Simulation summary

At the DFT-PBEsol level, MgY2Rh3 (space group P-3m1) shows a DOS within ~0.4 eV of EF of 0.352 states/eV per atom.